[PBEsol on HSE06 geometries] 4H-SiC, C-on-Si antisite adjacent to substitutional Mg on the Si site (CSi–MgSi), 4H polytype, charge -1, spin 1/2, on the quasi-cubic site of Si and the quasi-cubic site of Si, about C1 symmetry, nucleus: Si with 4 C at 1.87 to 1.92 Å, 4.29 Å from the atom with the most spin: net spin on the atom (in its Voronoi cell) = 0.014 electrons